Simulation summary

Q: What does r2SCAN+rVV10 give for MoOCl4 adsorbed on a full inhibitor layer of aniline (bound by aniline → C6H6N* + ½ H2; 4.5 per nm²), less one molecule per cell, on clean TiN(100) (1.78 nm² cell)?
A: The shortest Cl–Ti distance between the molecule and the surface (Cl in the molecule, Ti in the surface) is 2.40 Å, the shortest O–Ti distance between the molecule and the surface (O in the molecule, Ti in the surface) is 1.91 Å, the Mo height of the precursor above the pristine layer's top heavy atom is -3.6 Å and the adsorbate net charge from Bader analysis is -1.67 e.